[SevenNet-l3i5 (machine-learned potential)] Sr2SnTiO6 (I4/m, tetragonal): volume = 13.0 Å³ per atom